Simulation summary

- Au6Sr2Ba, (10-10)-oriented film, about 7 Å thick ({11-20} on the underlying hexagonal axes), with Pt for the outermost Au: GGA-PBEsol average DOS within approximately ±0.2 eV of the Fermi level 0.759 states/eV per atom